DFT results

Q: What does r2SCAN+rVV10 give for Sc4PtNi3 (space group R-3m, #166) (remark: doubtful: it includes the strain energy of another functional's geometry)?
A: The formation energy is -0.7 eV/atom.

Q: What does HSE06+D3 give for a sheet of InSbS2Se (space group P21/m) (1 layer)?
A: The calculated band gap is 2.3 eV.

Q: What does CHGNet 0.3.0 (machine-learned potential) give for alpha-B(10-11) surface (space group R-3m, #166) (4.0 Å thin film)?
A: The γ_surf is 1.4 J/m2.

Q: What does HSEsol give for Au replacing Rh in Y2IrRh (space group P4/mmm, #123) (1 out of 8)?
A: The electronic DOS in a window of about ±0.4 eV centered on the Fermi energy is 0.351 states/eV per atom.

Q: What does SevenNet-l3i5 (machine-learned potential) give for ordered ZnSe0.75Te0.25 (space group I-42m, #121)?
A: The formation energy is -0.6 eV/atom.

Q: What does r2SCAN+SOC give for TiNb2CN2(110) surface (space group I4/mmm, #139) (8.7 Å thin film) (remark: doubtful: it includes the strain energy of another functional's geometry)?
A: The γ_surf is 1.6 J/m2.

Task: estimate the r2SCAN+D4 result for a neutral vacancy on the In sublattice (site 4 of 4) in In2GaP2As (space group Cm, #8) (36-site supercell) (remark: doubtful: the moment doesn't fit the electron count, so bands are partly filled on this k-mesh).
Answer: total spin magnetic moment of the cell 0.626 μ_B and largest local spin magnetic moment μ_spin 0.409 μ_B

Task: estimate the EAM (force field) result for Ta2Mo(110) surface (space group I4/mmm, #139) (6.8 Å thin film).
Answer: γ_surf 2.1 J/m2

Q: What does PET-OMat-S (machine-learned potential) give for TiCuAl (space group P-6m2, #187)?
A: The incompressibility is 112 GPa.

Q: What does EAM (force field) give for WPt3CuAg (space group I4/mmm)?
A: The transverse sound velocity v_t of the polycrystalline aggregate is 1.747 km s⁻¹ and the elastic Debye temperature θ_D is 238.2 K.

Q: What does LDA give for Y2Pd2Au(100) surface (space group P4/mbm, #127) (7.4 Å thin film)?
A: The work function Φ is 3.6 eV.

Q: What does HSE06 give for V5GaAl2(100) surface (space group I4/mmm, #139) (3.7 Å thin film)?
A: The work function Φ is 4.4 eV.